{"formula": "AgAlS2 (silver aluminum sulfide)", "sg": "R-3m", "xc": "r²SCAN", "in-plane (ab) electron effective mass [m_0]": 0.42, "electron m* (∥ c) [m_0]": 0.41}
{"formula": "In2TbTlCl6", "sg": "R3", "xc": "r2SCAN+rVV10", "in-plane (ab) electron effective mass [m_0]": 1.6, "electron m* (∥ c) [m_0]": 0.69}